{"compound": "transition state of the gas-phase insertion Si(CH3)3(N(CH3)2) + SiCl2 → CH3N(CH3)Si(CH3)2SiCl2CH3", "system": "singlet-state reaction", "method": "ωB97X-D3(BJ)", "absolute frequency of the imaginary mode [1/cm]": 324, "Hirshfeld partial charge summed over the first reactant's atoms [e]": 0.19}
{"compound": "CH₂CH(a) → C₂H₂(a) + H(a) on the Ru(0001) facet", "method": "RPBE//rev-vdW-DF2", "remark": "not checked against measurements", "energy of reaction with all species adsorbed separately [eV]": -0.44}
{"compound": "gas-phase reaction WCl5 + HF → WFCl4 + HCl", "method": "r²SCAN-D4//PBE0-D3(BJ)", "remark": "spin-orbit coupling is treated only roughly", "molar enthalpy of reaction, Δ_rH_m, at 298 K [kJ mol⁻¹]": -21.1}
{"compound": "bare CoSi2(111), ending in a Si-Co-Si trilayer", "system": "O atom (bonded to N, and to Si of the surface) of intact adsorbed NO, coverage 0.91 per nm²", "method": "PBEsol ΔSCF on r²SCAN+rVV10 geometries", "remark": "its lab check passed, but had no case like this", "binding energy of the O 1s photoemission line (zero at the Fermi level, calibrated using one measured line) [eV]": 531.35}
{"compound": "θ-TaN(0001), with a full layer of NH in the places of the next N", "system": "reaction N-H* + HfCl4 → N-HfCl3* + HCl, 0.89 nm² cell, gas at 10 Pa", "method": "transition-state theory on r²SCAN+rVV10", "remark": "this method missed its lab check on sticking probabilities; its electronic state is in doubt", "log₁₀ of the net reaction rate per surface site (s⁻¹) at 150 °C, side reactions ignored": 4.2, "log₁₀ of the net reaction rate per surface site (s⁻¹) at 250 °C, side reactions ignored": 4.1, "log₁₀ of the net reaction rate per surface site (s⁻¹) at 350 °C, side reactions ignored": 4.1, "log₁₀ of the net reaction rate per surface site (s⁻¹) at 450 °C, side reactions ignored": 4.0}
{"compound": "reaction Rh(EtCp)(chd)* → Rh(cyclo[C(CHCH3)CHCHCHCH])(chd)* + H* on Rh(111)", "system": "chd: 1,3-cyclohexadiene", "method": "r²SCAN+rVV10//rev-vdW-DF2", "remark": "the same calculation in rev-vdW-DF2 missed its lab check; the slab's lower magnetic state isn't used", "activation barrier relative to the adsorbed reactant [eV]": 0.32, "transition-state energy relative to the gas-phase reactant [eV]": -1.59}
{"compound": "clean TiN(100)", "system": "reaction Ru(EtCp)2 → C14H17Ru* + H* (by C-H scission, on the surface's metal atoms; Ru(EtCp)2 = bis(ethylcyclopentadienyl)ruthenium) at a full inhibitor layer of hexanethiol (bound by HexSH → C6H13S* + ½ H2; 5.6 per nm²), 1.78 nm² surface unit cell, gas-phase pressure of 10 Pa", "method": "transition-state theory on r²SCAN+rVV10", "remark": "not checked against measurements; from a constrained structure, not a true saddle; its electronic state is in doubt; with estimated vibrations", "Arrhenius activation energy referenced to the adsorbed state at 250 °C [eV]": 6.82, "lg(A/s⁻¹) for the forward reaction of the adsorbed reactant, T = 250 °C": 13.5, "base-10 logarithm of the unimolecular rate constant from the adsorbed state in s⁻¹ at 250 °C": -52.2}
{"compound": "α-quartz silicon(IV) oxide", "system": "native oxygen interstitial next to tin replacing silicon, charge +2, C1 symmetry, local vibrational mode: the only one, mainly a stretch of O-O", "method": "r2SCAN meta-GGA", "fraction of the mode's kinetic energy localized on the defect's O atom": 0.50, "squared amplitude of the normalized mass-weighted eigenvector on one O atom at a distance of 1.23 Å from the defect O": 0.49, "angle of the mode eigenvector to the crystallographic c axis at the defect's oxygen atom [degrees]": 75}
{"compound": "monoclinic hafnium(IV) oxide", "space_group": "P2₁/c", "system": "fluorine interstitial next to nitrogen replacing oxygen, charge -1, spin 1/2, on the O site with 3 Hf at a mean 2.08 Å, about C1 symmetry, nucleus: N with 3 Hf at 2.10 to 2.15 Å and 1 F at 2.15 Å, part of the defect and with the most spin", "method": "HSE06 hybrid DFT", "remark": "this charge is never the stable one", "¹⁴N A-tensor eigenvalue of smallest magnitude [MHz]": -10.8, "intermediate-magnitude principal value of the ¹⁴N hyperfine tensor [MHz]": -11.3, "¹⁴N hyperfine A-tensor eigenvalue with the largest absolute value [MHz]": 102, "core-polarization correction to the ¹⁴N Fermi-contact hyperfine coupling [MHz]": -38.3}
{"compound": "gaseous InMe2(CH2SiMe3)", "system": "name: dimethyl(trimethylsilylmethyl)indium", "method": "ωB97X-D3(BJ)", "Hirshfeld charge on In [e]": 0.56, "Hirshfeld partial charge on each Me ligand [e]": -0.20, "Hirshfeld charge on the trimethylsilylmethyl ligand [e]": -0.17}
{"compound": "amorphous SiO₂ on an amorphous InGaZnO₄ substrate (structural model 2)", "system": "O atom (bonded to 1 Zn at 1.89 Å, 1 Mg at 1.98 Å and 1 In at 2.05 Å; bonded to the added Mg; 2.1 Å into the amorphous InGaZnO4 from the interface) at Mg on Ga's site with added H (charge 0; 4.3 Å into the amorphous InGaZnO4 from the interface) in a stack", "method": "HSE06 hybrid DFT", "remark": "one small model of the interface", "ground-state intrinsic atomic orbital charge q_IAO of O [e]": -1.19}
{"compound": "amorphous Al2O3 with 7.2 OH per nm²", "system": "reaction InCp → In* + C5H5* (InCp = (cyclopentadienyl)indium), 1.11 nm² cell", "method": "ωB97M-V//r²SCAN+rVV10", "remark": "r2SCAN+rVV10 missed its lab check on barriers; a higher saddle may lie on the way; one patch of a glass that a learned potential made; other bonds change too; the slab has a lower form", "energy of the transition state with respect to the separated reactants [eV]": -0.08}
{"compound": "a-InGaZnO (In:Ga:Zn = 1:1:2)", "system": "O atom (bonded to 1 In, 2 Ga and 1 Zn; 3.98 Å from the defect) at interstitial H (charge +1; as a hydroxyl; nearest metals Zn at 2.6 Å, In at 2.6 Å, In at 2.8 Å, Zn at 2.8 Å and Ga at 3.0 Å)", "method": "HSE06 on r²SCAN geometries", "remark": "such values missed their lab check; a learned potential made the glass", "¹⁷O quadrupolar coupling constant C_Q [MHz]": -3.91}
{"compound": "(110) face of molybdenum with a half monolayer of atomic oxygen adsorbed in threefold hollow positions (2×1 periodicity)", "system": "tricarbonyl(2,3-dimethylbutadiene)ruthenium adsorbed, surface cell area 1.12 nm²", "method": "optB88-vdW//r²SCAN+rVV10", "remark": "not checked against measurements; includes a rearrangement of the surface", "energy change on adsorption of the intact molecule (negative if bound) [eV]": -1.96}
{"compound": "gas-phase dissociative ionization e⁻ + RuEt(CO) → Ru(CO)⁺ + C2H5 + 2 e⁻", "method": "B2GP-PLYP-D3(BJ)//ωB97X-D3(BJ)", "remark": "not checked against measurements", "Eth (thermochemical, 0 K) [eV]": 10.19}
{"compound": "surface reaction CH₂NH_ads → CH₂N_ads + H_ads on IrAl(110), Al/Ir termination", "method": "optB88-vdW//rev-vdW-DF2", "remark": "not checked against measurements", "energy of reaction with all species adsorbed separately [eV]": -0.29}
{"compound": "aluminium nitride", "space_group": "P6₃mc", "system": "O on N's site at the threading mixed (a+c) dislocation, Burgers vector b = 1/3⟨11-23⟩, ξ ∥ [0001], glide plane (11̄00), most stable core structure found, defect spacing of 10.0 Å along the dislocation line", "method": "dielectric-dependent r²SCAN hybrid on r²SCAN geometries", "remark": "the same calculation in r2SCAN missed its lab check in Si; may not be converged with the cell's size", "binding energy to the dislocation in charge state +1 (positive = attractive) [eV]": 1.75}
{"compound": "amorphous form of InGaZnO₄", "system": "In atom (bonded to 5 O; 3.84 Å from the defect) at an O vacancy holding one H (charge -1; as H on metal; the missing O was bonded to 1 In, 2 Ga and 1 Zn; nearest metals Zn at 1.8 Å, Ga at 2.2 Å, Ga at 2.4 Å, In at 2.5 Å and Ga at 2.9 Å)", "method": "r2SCAN meta-GGA", "remark": "such values missed their lab check, which had only other elements; a learned potential made the glass; it may ionize in a larger cell; metals trap two of the electrons, and in HSE06 such forms are almost never as stable as charge +1; includes a lasting rearrangement of the glass", "C_Q(¹¹⁵In) [MHz]": 258, "η (EFG)": 0.44}
{"compound": "tetragonal perovskite lead(II) titanate", "system": "phosphorus interstitial, using elemental reference phases for the atomic chemical potentials", "method": "r²SCAN with HSE06 band edges", "remark": "a lower state may be missing; not checked against measurements", "energy of defect formation with the Fermi level at the gap centre [eV]": 1.44, "favoured charge state with the Fermi energy at the middle of the band gap [e]": 3}
{"compound": "a-InGaZnO (In:Ga:Zn = 2:3:1)", "system": "Ga atom (neighbours O at 1.78, 1.94 and 1.95 Å; H at 1.54 Å; nearest metal Ga at 3.08 Å; 1.54 Å from the defect) at interstitial H (charge -1; as H on metal; nearest metals Ga at 1.5 Å, Ga at 1.9 Å, Ga at 3.1 Å, Ga at 3.6 Å and In at 3.8 Å)", "method": "HSE06 on r²SCAN geometries", "remark": "such values missed their lab check; a learned potential made the glass; usually not the lowest form at this charge; includes a lasting rearrangement of the glass", "⁷¹Ga NMR quadrupolar coupling parameter C_Q [MHz]": -26.9, "η (EFG)": 0.89}
{"compound": "ordered Hf₀.₅Zr₀.₅O₂", "space_group": "Pc", "system": "scandium replacing hafnium, alloy with ordered site occupancies, energetically preferred defect structure taken separately for each charge", "method": "DD-r²SCAN", "remark": "not checked against measurements", "defect relaxation volume in charge state -1 at EF = E_VBM [Å³]": 1.0, "ΔV_rel (q = -1, EF = EC) [Å³]": -1.2, "gradient of formation energy against tensile biaxial strain, (001) plane, charge -1, p-type limit (EF at VBM) [meV/%]": -4, "strain coefficient of the formation energy for uniaxial stress along [100], tension positive, charge state q = -1, EF = VBM [meV/%]": 24}
{"compound": "gas-phase electron-impact dissociative ionization PH(SiH₃) + e⁻ → SiH₃⁺ + PH + 2e⁻", "method": "ωB97M-V//ωB97X-D3(BJ)", "remark": "not checked against measurements", "Eth (thermochemical, 0 K) [eV]": 10.86}
{"compound": "isolated system of one neutral aluminum atom and one neutral xenon atom", "system": "state: lowest found, energy reference: free atoms", "method": "scalar-relativistic ωB97M-V", "remark": "not checked against measurements", "two-body interaction energy at 0.25 Å separation [eV]": 7476.9, "two-body interaction energy at 0.3 Å separation [eV]": 4988.9, "two-body interaction energy at 0.35 Å separation [eV]": 3454.1, "two-body interaction energy at 0.4 Å separation [eV]": 2437.5, "two-body interaction energy at 0.45 Å separation [eV]": 1769.9, "two-body interaction energy at 0.5 Å separation [eV]": 1320.3}
{"compound": "otherwise H-passivated GaN(0001) slab in which one In replaces the nearest like top-layer atom not bonded to the reactive site", "system": "reaction NH3(g) + CH3* → NH2* + CH4(g) (exchange with a surface group; the molecule's H atom bonds to the surface group's C atom, and the rest of the molecule stays on the surface) at a surface Ga atom, fractional H surface coverage 0.75, Ga-H at a neighbouring site, slab supercell with 1.05 nm² surface area per side", "method": "ωB97M-V//r²SCAN+rVV10", "remark": "not checked against measurements", "transition-state energy relative to the adsorbed state [eV]": 1.68, "ETS − E(separated reactants) [eV]": -0.28, "barrier for the back reaction of the adsorbed products [eV]": 0.38}
{"compound": "phosphosilicate glass with one P to eight Si (modelled as Si32P4O74)", "system": "reaction Si-O + HF → Si-F + H-O of one molecule with one Si-O bond, at one 1.63 Å bond picked for a low product, with the attacked Si bonded to 4 O, and the leaving O to 2 Si at an angle of 156° to the bond", "method": "PBE0-D3(BJ) on r²SCAN+rVV10 geometries", "remark": "the same calculation in r2SCAN+rVV10 missed its lab check on reaction energies; the glass is a bond-switching model", "energy of reaction from the separated gas molecule and glass, negative when energetically favored [eV]": -0.85}
{"compound": "aqueous hydrolysis of the silicon–nitrogen bond by H2O in silicon nitride modeled as the Si(NH₂)₂F-NHSiH₃ cluster", "system": "extra explicit H2O: 2, medium: pure water, mechanism: associative", "method": "LC-ωPBE-D3(BJ)/SMD//B3LYP-D4", "remark": "this method missed its lab check", "G_rel of the reactant complex (RC) at 25 °C, with the infinitely separated reactants set to zero [kJ mol⁻¹]": 19.3, "relative Gibbs energy of TS1 (Si-O formation, 25 °C, separated reactants taken as zero) [kJ mol⁻¹]": 43.9, "ΔG(INT1, adduct) at 25 °C relative to separated reactants [kJ mol⁻¹]": 40.9, "relative Gibbs energy of TS2 (3 H transfers, 25 °C, separated reactants = 0) [kJ mol⁻¹]": 62.3, "relative free energy at 25 °C of the adduct formed as the second intermediate, with the sum of the isolated reactants set to zero [kJ mol⁻¹]": -28.6, "Gibbs free energy of the third intermediate (adduct) relative to the separated reactants at 25 °C [kJ mol⁻¹]": 29.1}
{"compound": "Ir(111) + 1.3 N/nm² (adsorbed on the bare surface)", "system": "reaction N(g) → N(surface), 0.76 nm² supercell", "method": "rev-vdW-DF2//r²SCAN+rVV10", "remark": "r2SCAN+rVV10 missed its lab check", "average reaction energy from zero to this coverage [eV]": -5.44}
{"compound": "an N dangling bond (backed by two Si) near the interface of Si3N4 on Si(001)", "system": "0.1 Å into the Si from interface 2, total charge 0, reaction: N• + H2 → N-H + H", "method": "HISS", "remark": "one path at one site in one model; the released atom ends up bonded, not free; not checked against measurements", "ETS − EIS [eV]": 0.17}
{"compound": "(0001) surface of β-Si₃N₄ terminated by OH (6.0 nm⁻²) and NH (6.0 nm⁻²)", "system": "etch step (*N)2SiF2 + HF(g) → (*N)SiF3 + *NH (HF breaking the Si-N back bond; once the site has reacted with 1 HF; the site also has a dative bond to *NH2), cell area 1.50 nm²", "method": "r²SCAN+rVV10", "remark": "the surface is metastable, as it has a lower form", "outward dipole moment of the cell with the products adsorbed, relative to the unreacted surface [e Å]": -0.08}
{"compound": "tetragonal SrTiO3", "space_group": "I4/mcm", "system": "vacancy of Ti, charge -3, spin 1/2, about C1 symmetry, nucleus: O with 2 Ti at 1.97 to 2.07 Å and 3 Sr at 2.70 to 2.80 Å, 2.33 Å from the atom with the most spin", "method": "r²SCAN on HSE06 geometries", "remark": "this charge is never the stable one; some of the distortion may be the host's own; in a test radical the isotropic part was over 25% off the all-electron value", "¹⁷O isotropic hyperfine coupling constant [MHz]": -60.5, "axial component of the ¹⁷O hyperfine tensor, (A∥ − A_iso)/2 [MHz]": -46.6}
{"compound": "interstitial H in non-crystalline In-Ga oxide of metal ratio In:Ga = 1:1", "system": "N = 180 atoms, sample 5", "method": "r2SCAN meta-GGA", "remark": "a learned potential made the glass; not checked against measurements; the RPA puts such levels lower in energy", "(+1/-1) transition level below the conduction band minimum (most stable site for each charge state, hydride only for charge -1) [eV]": -1.14}
{"compound": "gaseous InMe(NiPr2)", "system": "name: (diisopropylamido)(methyl)indium", "method": "ωB97X-D3(BJ)", "In–C interatomic distance (central atom to ligand) [Å]": 2.192, "d(In–N) [Å]": 2.059, "∠C–In–N [degrees]": 119}